DFT results

Ge-doped polar orthorhombic ZrO₂ (Pca2₁) with Ge on 3.12% of cation sites, stress-free, one quasi-random Zr31GeO64 cell, lowest unconstrained path found for polarization reversal in 32 formula units
functional: r2SCAN+rVV10
remark: not checked against measurements
switching barrier: 17.6 meV per formula unit

free-standing monolayer 1H-MoS₂ with three empty S columns encircling one ring and one adsorbed Al atom
functional: rev-vdW-DF2 on r2SCAN+rVV10 geometries
remark: not checked against measurements; leaving the opening costs more
barrier to pass through the sheet from where it lands: 1.20 eV

(111) face of bare copper, ordered monolayer of the alcohol C12H26O (R-OH → RO* + ½ H2, R = dodecyl), 5.21 molecules per nm², 2 per cell
functional: BEEF-vdW on rev-vdW-DF2 geometries
remark: this kind of calculation missed its lab check; such changes were mostly too negative
change in work function on coating: -1.42 eV

gaseous MgH(OH), name: hydrido(hydroxo)magnesium
functional: ωB97M-V without VV10//ωB97X-D3(BJ)
remark: not checked against measurements
mean static electronic polarizability: 4.80 Å³